First-principles data

* ScInO3 (R32), -1% biaxial strain in the (0001) plane: DFT-r2SCAN computed E_g 3.63 eV
* PbGeSiN4 (Pm): PBE+D3(BJ) computed E_g 0.49 eV
* HfZrSi2O8 (I-4m2), +3% biaxial strain in the (001) plane: SCAN computed E_g 5.12 eV
* Rb₂Se₃ (Cmc2₁, no. 36), under uniaxial strain of -2.25% in the [010] direction, other dimensions fixed: HSE06@PBE computed E_g 1.32 eV